Simulation summary

When an O atom (in C4H12O4Ti; bonded to C and Ti; O-C 1.40 Å, O-Ti 1.81 Å; one of 2 alike) of reacted Ti(OMe)4 (turned into C4H12ClO4Ti (with Cl from the slab, on Si)) on Cl-covered Si(100)-p(2×1) with all dimers doubly occupied (one Cl per dimer Si) (coverage 0.85 per nm²) is calculated with PBEsol ΔSCF on r²SCAN+rVV10 geometries (remark: not checked against measurements; other products may be lower), the core-level O 1s binding-energy shift (relative to O bonded to C and Ti in gaseous Ti(OMe)4) is -0.44 eV.
We ran a mean-field microkinetic model on optB88-vdW//rev-vdW-DF2 (worse than guessing on published processes) on the thermal bis(ethylbenzene)molybdenum + O₃ + H₂ three-pulse ALD cycle depositing Mo on Mo(321) (doses: 10 Pa for 2 s then 100 Pa for 10 s then 100 Pa for 10 s, with 5 s purges, PhEt: ethylbenzene) (remark: this model missed its lab check; every site acts as a step edge in the model; the precursor already loosens a ligand as it lands; the model has no sink for the precursor's carbon, so any that stays limits growth; saturation is unsure, as dense layers rebuild the surface; unlimited, CVD-like growth from an endless supply of gas, with solid MoC favoured; the precursor alone deposits more if its residues can form a compound) and found that its net GPC (Mo, 400 °C) is 450 atoms/nm².
We ran LC-ωPBE-D3(BJ)/SMD//B3LYP-D4 on the wet-chemical step in which aqueous OH⁻ breaks the Si-Br bond on post-halogen-etch silicon (modeled as the cluster Si(SiH₃)₃-Br) (no further explicit waters, etchant at 1 mol/L, direct path with no adduct) (remark: this method missed its lab check; rough, as its top isn't a saddle; with so few waters the barrier may be far off) and found that its Gibbs free energy of activation ΔG‡ at 25 °C for the greatest climb from the reactants or any previously reached minimum is 23.1 kJ mol⁻¹ and its log10 of the per-bond transition state theory rate in s⁻¹ at 25 °C in 1 M etchant is 8.7.
When an O atom (bonded to 2 Ga and 1 Zn; 3.96 Å from the defect) at an O vacancy holding one H (charge -1; as H on metal; the missing O was bonded to 2 Ga and 1 Zn; nearest metals Ga at 1.5 Å, Ga at 1.7 Å, Zn at 2.1 Å, Zn at 3.2 Å and Zn at 3.4 Å) in amorphous 1:1:2 indium-gallium-zinc oxide is calculated with HSE06 on r²SCAN geometries (remark: such values missed their lab check; a learned potential made the glass; metals trap two of the electrons, and in HSE06 such forms are almost never as stable as charge +1), the C_Q (e²qQ/h) of ¹⁷O is 5.99 MHz.
We ran hybrid DFT (HSE06) on Ge replacing P in ordered In₀.₂₅Al₀.₇₅P in No. 215 (an ordered alloy, with the pure elements as reservoirs) (remark: not checked against measurements) and found that its energy of defect formation with the Fermi level at the gap centre is 2.09 eV, its lowest-formation-energy charge state at midgap is -1 e, its formation energy E_f of the defect with charge +1 for a Fermi level at the top of the valence band is 2.24 eV, its formation energy E_f of the defect with charge 0 for a Fermi level at the top of the valence band is 2.52 eV and its formation energy E_f of the defect with charge -1 for a Fermi level at the top of the valence band is 3.29 eV.
We ran r²SCAN+rVV10 on the short-circuited W(110)/Pca2_1-HfO₂(001)/W(110) heterostructure (8 cation planes thick, bcc W strained to fit the film, abrupt single-domain model, polarization counted from cubic fluorite, with 1/2 O removed and 1/2 N added for each outermost cation at its top interface, polarized away from the top interface) (remark: the same calculation in HSE06 missed its lab check) and found that its n-type SBH (polarization away from the interface) is 1.80 eV, its electron SBH at the interface on the head side of the polarization vector is 2.36 eV, its hole barrier Φh at the interface with negative bound polarization charge is 3.20 eV and its hole Schottky barrier height with polarization pointing toward the interface is 2.64 eV.
We ran RPBE at r²SCAN's lattice on C on O's site next to Si on Hf's site in HfO2 in Pca21 (charge +4, at a 4-fold site of O, C1 symmetry, local vibrational mode: the highest of 5, mainly a stretch of O-C) (remark: its lab check passed, but had no case like this) and found that its harmonic frequency ω is 1413 cm^-1.
We ran PBEsol on HSE06 geometries on Mn on Ga's site next to a vacancy of Ga in wurtzite GaN in P63mc (charge +1, spin 2, about C1 symmetry) (remark: a state with opposed spins is lower; the ground state is unsure) and found that its total net spin on gallium atoms is 0.13 electrons, its total net spin on manganese atoms is 1.75 electrons and its total net spin on nitrogen atoms is 2.13 electrons.
When gaseous Rh(NH2)(OAc)2 (name: bis(acetato)(amido)rhodium) is calculated with binary-encounter-Bethe (BEB) theory on G0W0 levels//ωB97X-D3(BJ) (remark: not checked against measurements), the peak electron-impact total ionization cross section (TICS) is 25.3 Å² and the electron ionization (EI) cross-section peak energy is 84 eV.
When Pd₂Al₃ in No. 164 (D513 structure, in shear on (11-20) along [0001], other stresses relaxed) is calculated with RPBE (remark: the same calculation in r2SCAN missed its lab check; the indices depend on the axes' setting, which may be turned 180° about c from the usual one), the theoretical shear strength at the first true-stress peak is 7.38 GPa.
When the H-O pair (interstitial H and interstitial O) in Rh in Fm-3m (108-site supercell, 4.12 Å apart, sharing no host neighbours, H beside 6 Rh, O beside 4 Rh) is calculated with DFT (r2SCAN) (remark: not checked against measurements), the pair binding energy (positive when binding is favorable) is 0.008 eV.
When thermal ALD of TiSi2 on Si/Ti-terminated C54-TiSi2(131) (axes a < b < c) from Ti(CH3)2Cp2, then SiCl4, then H2 (doses: 10 Pa for 2 s then 100 Pa for 10 s then 100 Pa for 10 s, with 5 s purges) is calculated with a mean-field microkinetic model on RPBE//rev-vdW-DF2 (worse than guessing on published processes) (remark: this model missed its lab check; the model has no sink for the precursor's carbon, so any that stays limits growth; no growth of TiSi2, with solid TiC favoured; that may be false, as this functional puts deposition too far uphill), the net GPC (Si, 400 °C) is 0.00 atoms/nm² and the net GPC (Ti, 400 °C) is 0.014 atoms/nm².
When the vacancy-Ti pair (V_{O}–Ti_{Zr}) in monoclinic zirconia (charge -1, spin 1/2, on the O site with 3 Zr at a mean 2.09 Å, about C1 symmetry, nucleus: Ti with 6 O at 2.04 to 2.40 Å, part of the defect and with the most spin) is calculated with DD-PBE0 on HSE06 geometries (remark: not checked against measurements), the e²qQ/h of ⁴⁷Ti is -28.7 MHz.
We ran LAK on r²SCAN geometries on an O atom (bonded to 3 In and 1 Ga; 3.45 Å from the defect) at interstitial H (charge +1; as a hydroxyl; nearest metals In at 2.5 Å, In at 2.5 Å, In at 2.7 Å, Zn at 3.0 Å and In at 3.3 Å) in amorphous 2:1:2 indium-gallium-zinc oxide (remark: such values missed their lab check; a learned potential made the glass) and found that its C_Q (e²qQ/h) of ¹⁷O is 1.28 MHz.
We ran DFT (r2SCAN) on Cu diffusion along the coincidence interface of Ru(0001) with N-terminated wurtzite AlN(000-1) (matched at 4:3 surface cells, rotated by 30°, AlN strained by 0.5% and 0.5%) (remark: this method missed its lab check; an idealized interface) and found that its migration barrier of the Cu_Ru–V_Ru complex in the [21̄1̄0] direction is 2.23 eV and its migration barrier of the Cu_Ru–V_Ru complex in the [011̄0] direction is 2.23 eV.
When the reaction AsH3(g) → AsH2* + H* (dissociative adsorption; AsH2 goes to the Al atom and H to the Sb atom) at two bonded surface atoms (bare Al and bare Sb) on clean (110) face of AlSb (1.61 nm² cell) is calculated with HSE06-D3(BJ)//r²SCAN+rVV10 (remark: r2SCAN+rVV10 missed its lab check on barriers; a higher saddle may lie on the way), the activation energy with respect to the adsorbed reactant is 1.10 eV, the transition state energy with respect to the isolated reactants is 0.09 eV and the activation energy for the back reaction is 0.61 eV.
When the reaction Ru(CH3)Cp(CO)2* → RuCp(CO)2* + CH3* on Ru(0001) precovered with 1.9 (Cp) per nm² (1.59 nm² cell) is calculated with optB88-vdW//rev-vdW-DF2 (remark: the same calculation in rev-vdW-DF2 missed its lab check on clean surfaces' barriers; the clean surface's value is doubtful), the transition-state destabilization relative to the clean surface, both energies referenced to the gas (positive = less stable) is 0.15 eV.
When one triplet O2 molecule in non-crystalline Ga₂O₃ (at one cell's bottleneck, centred 1.44 Å from the nearest atom of the undisturbed glass, closest contact O to Ga 2.16 Å, at the transition state) is calculated with r²SCAN+rVV10 (remark: a learned potential made the glass; bonds of the glass change; the search can miss sites where the gas takes an electron or reacts; the gas only turns or shifts at the saddle; the gas is partly an ion, which semilocal DFT favours; some of the gas's spin passes to the glass; the barrier is only a lower bound for its path; a lower path may be missing), the net Bader charge on the molecule is -0.41 e, the fraction of the free-molecule spin retained on the molecule is 0.77, the molecular bond length is 1.276 Å, the largest shift in position of a host atom is 1.56 Å and the glass strain energy is 2.80 eV.
We ran PBE0-D3(BJ)/SMD//B3LYP-D4 on the aqueous cleavage of the Sn-O bond of SnF3-OSi(OH)3 (a cluster model of a silicate of Sn) by HF with H3O⁺ (3 further explicit waters, etchant at 1 mol/L, its parts already together, a path on which the metal first binds the new group) (remark: this method missed its lab check; in ωB97M-V/SMD it lies below a neighboring minimum, so is no barrier from that side; includes the metal's uptake of water; the metal may hold too few waters; forms with a further bridge, which can be much lower, were left out) and found that its Gibbs free energy change from the isolated reactants to the second transition state (hydrogen transfer) at 25 °C is -90.1 kJ mol⁻¹.
We ran rev-vdW-DF2 on r²SCAN+rVV10 geometries on the reaction P=O + HCl → P(Cl)-OH of one molecule with one P=O bond in Si₃₂P₄O₇₄ supercell representing PSG with Si/P = 8 (at one 1.45 Å bond picked as typical, with the attacked P bonded to O at 1.45, O at 1.57, O at 1.57 and O at 1.58 Å, and the double bond's O to 1 P) (remark: barely checked against measurements; the glass is a bond-switching model; probably about 0.2 eV too low, to judge by coupled cluster on molecules) and found that its barrier height ΔE‡ relative to the infinitely separated molecule and glass is 1.05 eV and its reaction barrier measured from the molecule's most stable state beside the bond is 1.14 eV.
We ran PBEsol ΔSCF on r²SCAN+rVV10 geometries on a surface Ge atom (bonded to 3 Ge, and to Mg of the adsorbate; 0.1 Å above the adsorbate-free surface's top heavy atom) beside the adsorbed product of the step Ge-H* + MgCp2 → Ge-Mg(C5H5)* + CpH on H-covered Ge(100)-p(2×1) with all dimers doubly occupied (one H per dimer Ge) (coverage 0.78 per nm²) (remark: its lab check passed, but had no case like this; a 3p hole stands in for the 3d one; the product may have lower forms) and found that its Ge 3d5/2 BE (vs. E_vac of the adsorbate-free surface, one-point calibration to experiment) is 33.45 eV and its ΔEB(Ge 3d5/2) relative to the substrate line is -0.25 eV.
We ran DFT (LDA) on Al-doped antipolar orthorhombic Pbca Hf₀.₂₅Zr₀.₇₅O₂ with 6.25% Al on the cation sites and 1.56% charge-compensating O vacancies on the O sites (stress-free, one quasi-random Zr23Hf7Al2O63 cell) (remark: not checked against measurements) and found that its relative energy with respect to the ferroelectric Pca2_1 phase is 2.7 meV per formula unit.
We ran rev-vdW-DF2 on subsurface interstitial F under the Si/Ti-terminated Ti5Si3(0001) surface (the most weakly bound atom of an adsorbed layer of 4.2 F atoms/nm² (2 per cell), with the others left on the surface, most stable site 2.15 to 4.3 Å deep) and found that its largest atomic displacement in the host lattice caused by all the cell's fluorine atoms together is 0.13 Å and its host deformation energy E_def (per cell, all F atoms combined) is 0.28 eV.
When the short-circuited W(110)/Pca2_1-Hf₀.₅Zr₀.₅O₂(001)/W(110) heterostructure (8 cation planes thick, ordered alloy, bcc W strained to fit the film, abrupt single-domain model, polarization counted from cubic fluorite, with V in place of all the outermost cations and 1/2 O added for each outermost cation at its top interface, polarized toward the top interface) is calculated with r²SCAN+rVV10 (remark: the same calculation in HSE06 missed its lab check; sensitive to spin), the n-type SBH (polarization away from the interface) is 1.63 eV, the electron SBH at the interface on the head side of the polarization vector is 2.54 eV, the hole barrier Φh at the interface with negative bound polarization charge is 3.00 eV and the hole Schottky barrier height with polarization pointing toward the interface is 2.10 eV.
When the band of the C-C stretch of CH2 bonded to two C (mixed with the bend of CH bonded to two C and Ir; rock of CH2 bonded to two C; the 3rd highest in wavenumber of 4 such; one mode per cell) at the reacting site after the step O-H* + Ir(EtCp)(cod) → O-Ir(cod)* + EtCpH (cod = 1,5-cyclooctadiene) on α-cristobalite SiO₂(101) with a single-silanol density of 4.9 nm⁻² (1.6 nm² cell) is calculated with rev-vdW-DF2 (remark: such values missed their lab check in r2SCAN+rVV10; the product may have lower forms), the harmonic frequency ω is 867 cm^-1.
We ran binary-encounter-Bethe (BEB) theory on G0W0 levels//ωB97X-D3(BJ) on gaseous SiH3(CH2Ph) (name: (benzyl)silane) (remark: not checked against measurements) and found that its electron-impact TICS at 10 eV is 0.366 Å², its electron-impact TICS at 12 eV is 1.12 Å², its electron-impact TICS at 15 eV is 3.62 Å², its electron-impact TICS at 20 eV is 8.46 Å², its electron-impact TICS at 30 eV is 15.4 Å² and its electron-impact TICS at 50 eV is 20.6 Å².
We ran r²SCAN ΔSCF on an In atom (neighbours O at 2.04, 2.06, 2.10, 2.20 and 2.47 Å; nearest metal Zn at 3.18 Å) in amorphous InZnO_x (In/Zn = 1/2) (defect-free, quenched sample 4) (remark: not checked against measurements; a learned potential made the glass) and found that its ΔBE(In 3d) relative to the In mean in the defect-free film is 0.13 eV.
When Co(CO)₃(NO)* → Co(CO)₂(NO)* + CO* over CoAl(110) terminated by Al and Co, CO precoverage 4.4 nm⁻² (0.91 nm² cell) is calculated with rev-vdW-DF2 (remark: this method missed its lab check on clean surfaces' barriers; no saddle was found on the path), the Ea along the proposed path (from the adsorbed reactant) is 0.01 eV, the E_max of the proposed path vs. gas-phase reactant is -2.61 eV and the highest energy along the proposed pathway minus the clean-surface value, both relative to the gas phase is 0.08 eV.
When the aqueous Si(OH)₃-OSi(OH)₂F + HF reaction (Si–O cleavage, SiO₂ cluster model) (3 further explicit waters, etchant at 1 mol/L, associative path) is calculated with ωB97M-V/SMD//B3LYP-D4 (remark: this method missed its lab check), the gas-phase electronic energy component of the Gibbs free energy of activation at 25 °C is 15.6 kJ mol⁻¹, the continuum solvation contribution to ΔG‡ at 25 °C is -41.4 kJ mol⁻¹, the zero-point energy contribution to the Gibbs free energy of activation at 25 °C is 13.7 kJ mol⁻¹, the thermal enthalpy term ΔH‡_therm of the Gibbs energy of activation at 25 °C is -5.1 kJ mol⁻¹ and the entropic barrier −TΔS‡ at 25 °C is 63.8 kJ mol⁻¹.
We ran rev-vdW-DF2 on the band of the C-C stretch of CH3 bonded to C (one mode per cell) at the reacting site after the step O-SiMe3* + ZnEt2 → O-ZnEt* + SiMe3Et (earlier: SiMe3(NMe2) binds at O-H and loses NMe2 as HNMe2) on (0001)-oriented α-Al₂O₃ with a hydroxylated surface (15.3 bridging OH sites/nm²) (1.4 nm² cell) (remark: not checked against measurements; the product may have lower forms) and found that its infrared band strength per cell for out-of-plane polarisation is 0.7 km/mol.
When Hf impurity in tantalum nitride in No. 187 (rich limits set by the pure elements or spontaneous vacancies, ignoring other compounds) is calculated with DFT (r2SCAN) (remark: this method missed its lab check), the Ta-rich equilibrium activation enthalpy of diffusion via V_Ta, with its most stable site as the zero of energy is 7.24 eV and the equilibrium activation energy Q for diffusion via Ta vacancies in the N-rich limit, measured from its lowest-energy site is 4.58 eV.
We ran r²SCAN with HSE06 band edges on interstitial Ag in FeSi-type ruthenium monosilicide in No. 198 (remark: a lower state may be missing; a further charge may be stable; this method missed its lab check) and found that its lowest stable charge state q is -1 e.